Simulation summary

We ran r2SCAN+rVV10 on a short-circuited metal-insulator-metal stack of Rh(110), monoclinic P21/c HfO2(001) and Rh(110) (8 cation planes thick, clamped to the polar phase's lattice, twofold axis a along the polar phase's long axis, fcc Rh strained to fit the film, abrupt single-domain model, at the narrower of its two interfaces) (remark: not checked against measurements) and found that its distance from the film's outermost cations to the electrode's first plane is 2.60 Å, its buckling of the electrode's first plane is 0.23 Å, its Bader charge of the nearer half of the electrode is 0.05 e/nm², its mean Bader charge of the film's outermost O is -1.20 e and its greatest height of the film's O beyond its outermost cations is 1.16 Å.

We ran r2SCAN+rVV10 on the short-circuited Rh/o-Hf0.5Zr0.5O2/Rh heterostructure (polar Pca2_1 phase, all layers (111)-oriented) (6 cation planes thick, ordered alloy, fcc Rh strained to fit the film, abrupt single-domain model, polarization counted from cubic fluorite, with 1/2 H added for each outermost cation at its top interface, polarized toward the top interface, at the interface that the polarization points toward) (remark: not checked against measurements) and found that its distance from the film's outermost cations to the electrode's first plane is 2.77 Å, its buckling of the electrode's first plane is 0.17 Å, its Bader charge of the nearer half of the electrode is -0.56 e/nm², its mean Bader charge of the film's outermost H is -0.16 e, its mean Bader charge of the film's outermost O is -1.25 e and its greatest height of the film's H beyond its outermost cations is 1.91 Å.

We ran r2SCAN+rVV10 on a short-circuited capacitor of wurtzite Al0.67Sc0.33N (0001) between a Pt(111) bottom electrode and a Pd(111) top electrode (8 cation planes thick, ordered alloy with zigzag chains of the rarer cation, fcc Pt and fcc Pd strained to fit the film, abrupt single-domain model, polarized toward the top interface, at the interface that the polarization points toward) (remark: not checked against measurements) and found that its distance from the film's outermost cations to the electrode's first plane is 2.28 Å, its buckling of the electrode's first plane is 0.29 Å, its Bader charge of the nearer half of the electrode is -4.92 e/nm², its mean Bader charge of the film's outermost N is -2.17 e and its greatest height of the film's N beyond its outermost cations is -0.44 Å.

We ran r2SCAN+rVV10 on a shorted metal/ferroelectric/metal capacitor with a tetragonal BaTiO3 (001) film (space group P4mm) between a SrO-ended SrRuO3(001) bottom contact and an Ir(001) top contact (17 cation planes thick, ending in TiO2, cubic perovskite SrRuO3 and fcc Ir strained to fit the film, abrupt single-domain model, polarized away from the top interface, reached by spontaneous reversal from the opposite polarity, at the interface that the polarization points toward) (remark: not checked against measurements) and found that its distance from the film's outermost cations to the electrode's first plane is 1.87 Å, its buckling of the electrode's first plane is 0.12 Å, its Bader charge of the nearer half of the electrode is 0.47 e/nm², its mean Bader charge of the film's outermost O is -1.32 e and its greatest height of the film's O beyond its outermost cations is -0.09 Å.

We ran r2SCAN+rVV10 on a shorted capacitor of polar (Pca21) Hf0.5Zr0.5O2 (001) between O-ended IrO2(100) electrodes (8 cation planes thick, ordered alloy, rutile IrO2 strained to fit the film, abrupt single-domain model, polarization counted from cubic fluorite, with 1/2 N added for each outermost cation at its top interface, polarized away from the top interface, at the interface that the polarization points away from) (remark: not checked against measurements; an electrode reconstructed; the film reconstructed here) and found that its distance from the film's outermost cations to the electrode's first plane is 2.11 Å, its buckling of the electrode's first plane is 0.77 Å, its Bader charge of the nearer half of the electrode is -0.35 e/nm², its mean Bader charge of the film's outermost N is -0.16 e, its mean Bader charge of the film's outermost O is -1.00 e and its greatest height of the film's N beyond its outermost cations is 2.25 Å.

When a wurtzite Al0.67Sc0.33N(0001) capacitor with short-circuited Pt(111) electrodes (8 cation planes thick, ordered alloy with zigzag chains of the rarer cation, fcc Pt strained to fit the film, single domain, with 1/3 O added for each outermost cation at its top interface, polarized away from the top interface, at the interface that the polarization points away from) is calculated with r2SCAN+rVV10 (remark: not checked against measurements; an interface reacted), the distance from the film's outermost cations to the electrode's first plane is 2.86 Å, the buckling of the electrode's first plane is 0.15 Å, the Bader charge of the nearer half of the electrode is 0.45 e/nm², the mean Bader charge of the film's outermost N is -1.27 e, the mean Bader charge of the film's outermost O is -1.61 e and the greatest height of the film's N beyond its outermost cations is 1.84 Å.